1. second intermediate in the aqueous cleavage of the Si-O bond of Si(OH)3-OH by water (helped by F⁻), 3 further explicit waters, etchant at 1 mol/L, associative path; at this point: adduct: ωB97M-V/SMD//B3LYP-D4 Wiberg bond order between the central Si and the leaving O 0.35, IAO charge on the central Si atom 1.87 e, IAO-derived partial atomic charge on the O being displaced -0.73 e
2. intermediate in the aqueous cleavage of the Si-O bond of Si(CH3)F2-OSiH3 (a cluster model of a low-k organosilicate) by water, 3 further explicit waters, in pure water, associative path; at this point: adduct: ωB97M-V/SMD//B3LYP-D4 Wiberg bond order between the central Si and the leaving O 0.71, IAO charge on the central Si atom 1.88 e, IAO-derived partial atomic charge on the O being displaced -1.02 e
3. first intermediate in the aqueous cleavage of the Si-O bond of Si(OH)F2-OH by two HF, 3 further explicit waters, etchant at 1 mol/L, its parts already together, associative path; at this point: adduct: ωB97M-V/SMD//B3LYP-D4 Wiberg bond order between the central Si and the leaving O 0.68, IAO charge on the central Si atom 2.02 e, IAO-derived partial atomic charge on the O being displaced -0.87 e
4. the intermediate in the aqueous cleavage of the Si-O bond of Si(OH)2-O in the ring Si(OH)2O(SiH2O) (a cluster model of strained SiO2) by F⁻ with NH4⁺, 3 further explicit waters, etchant at 1 mol/L, its parts already together, associative path; at this point: adduct: ωB97M-V/SMD//B3LYP-D4 Wiberg bond order between the central Si and the leaving O 0.45, IAO charge on the central Si atom 1.90 e, IAO-derived partial atomic charge on the O being displaced -1.04 e, new-bond Si–F Wiberg index 0.51
5. first transition state in the aqueous cleavage of the Si-O bond of Si(NH2)2(OH)-OSiH3 (a cluster model of silicon oxynitride) by water (helped by NH3), 3 further explicit waters, etchant at 1 mol/L, associative path; at this point: Si-O forms and H transfer: ωB97M-V/SMD//B3LYP-D4 Wiberg bond order between the central Si and the leaving O 0.68, IAO charge on the central Si atom 1.79 e, IAO-derived partial atomic charge on the O being displaced -1.02 e, Wiberg bond index of the forming Si–O bond 0.19
6. second intermediate in the aqueous cleavage of the Si-O bond of SiF3-OGa(OH)2(H2O) (a cluster model of a silicate of Ga) by OH⁻, 3 further explicit waters, etchant at 1 mol/L, associative path; at this point: adduct: ωB97M-V/SMD//B3LYP-D4 Wiberg bond order between the central Si and the leaving O 0.77, IAO charge on the central Si atom 1.97 e, IAO-derived partial atomic charge on the O being displaced -1.02 e
7. the intermediate in the aqueous cleavage of the Si-O bond of Si(OH)3-OC2H5 (a cluster model of deposited SiO2) by H3PO4, 3 further explicit waters, etchant at 1 mol/L, associative path; at this point: adduct: ωB97M-V/SMD//B3LYP-D4 Wiberg bond order between the central Si and the leaving O 0.34, IAO charge on the central Si atom 1.89 e, IAO-derived partial atomic charge on the O being displaced -0.56 e
8. first transition state in the aqueous cleavage of the Si-O bond of Si(OH)3-OC(O)CH3 (a cluster model of deposited SiO2) by acid hydrolysis with H3O⁺, 3 further explicit waters, etchant at 1 mol/L, associative path; at this point: Si-O forms: ωB97M-V/SMD//B3LYP-D4 Wiberg bond order between the central Si and the leaving O 0.57, IAO charge on the central Si atom 1.92 e, IAO-derived partial atomic charge on the O being displaced -0.67 e, Wiberg bond index of the forming Si–O bond 0.19
9. the intermediate in the aqueous cleavage of the Si-O bond of Si(CH3)2-O in the ring Si(CH3)2O(SiH2O)2 (a cluster model of a low-k organosilicate) by HF2⁻, 3 further explicit waters, etchant at 1 mol/L, associative path; at this point: adduct: ωB97M-V/SMD//B3LYP-D4 Wiberg bond order between the central Si and the leaving O 0.64, IAO charge on the central Si atom 1.67 e, IAO-derived partial atomic charge on the O being displaced -0.98 e, new-bond Si–F Wiberg index 0.33
10. transition state 1 of the aqueous reaction in which water, aided by H3PO4, splits the Si–N bond of the Si nitride model cluster Si(NH2)3-NH2, 3 further explicit waters, etchant at 1 mol/L, associative path; at this point: Si-O forms: ωB97M-V/SMD//B3LYP-D4 Wiberg bond index of the forming Si–O bond 0.14
11. second intermediate in the aqueous cleavage of the Si-O bond of Si(OSiH3)2(O⁻)-OSiH3 (a cluster model of SiO2 in an alkali) by HF with H3O⁺, 3 further explicit waters, etchant at 1 mol/L, its parts already together, associative path; at this point: adduct: ωB97M-V/SMD//B3LYP-D4 Wiberg bond order between the central Si and the leaving O 0.41, IAO charge on the central Si atom 1.91 e, IAO-derived partial atomic charge on the O being displaced -0.86 e, new-bond Si–F Wiberg index 0.51
12. TS3 (aq.) of Si-O hydrolysis in cluster SiF3-OSiH3 modelling SiO2 under acid, H3O⁺, 6 further explicit waters, etchant at 1 mol/L, associative path; at this point: H transfer: ωB97M-V/SMD//B3LYP-D4 Wiberg bond order between the central Si and the leaving O 0.44, IAO charge on the central Si atom 2.03 e, IAO-derived partial atomic charge on the O being displaced -0.89 e
13. second intermediate in the aqueous cleavage of the Si-O bond of SiF3-OGa(OH)2(H2O) (a cluster model of a silicate of Ga) by HF with H3O⁺, 3 further explicit waters, etchant at 1 mol/L, its parts already together, associative path; at this point: adduct: ωB97M-V/SMD//B3LYP-D4 Wiberg bond order between the central Si and the leaving O 0.62, IAO charge on the central Si atom 2.07 e, IAO-derived partial atomic charge on the O being displaced -0.82 e
14. first transition state in the aqueous cleavage of the Si-O bond of Si(CH=CH2)(CH3)2-OSiH3 (a cluster model of a silylated oxide or low-k film) by F⁻, 3 further explicit waters, etchant at 1 mol/L, associative path; at this point: Si-F forms: ωB97M-V/SMD//B3LYP-D4 Wiberg bond order between the central Si and the leaving O 0.57, IAO charge on the central Si atom 1.51 e, IAO-derived partial atomic charge on the O being displaced -1.01 e, Wiberg bond index of the forming Si–F bond 0.15